Task: estimate the r2SCAN meta-GGA result for CaVO2 (R-3m).
Answer: formation energy per atom -2.72 eV atom⁻¹

Q: What does r2SCAN meta-GGA give for YScZrO₅ (P2₁/c)?
A: The formation energy per atom is -3.78 eV atom⁻¹.

Task: estimate the r2SCAN+rVV10 result for NdBi₂ (Cmce).
Answer: formation energy per atom -0.79 eV atom⁻¹

Q: What does r2SCAN meta-GGA give for Zr₃O₂ (Ama2)?
A: The formation energy per atom is -2.34 eV atom⁻¹.